Simulation summary

| Compound | Space group | System | Functional | Remark | Result |
|---|---|---|---|---|---|
| Li2Co3VO8 | R-3m | - | hybrid DFT (HSE06) | doubtful: the step to a band edge, which was taken from another method's bands, may not hold here | computed Eg^dir 2.102 eV |
| BiBrZn2 | R-3m | - | DFT (PBE) | - | E_f -0.09 eV/atom |
| beta-zinc pyrovanadate | - | uniaxially strained by -2.4% along [100] | rSCAN | - | me* 1.47 m_0 |
| SiGe | C2/c | - | RPBE | - | volume 22.9 A^3/atom |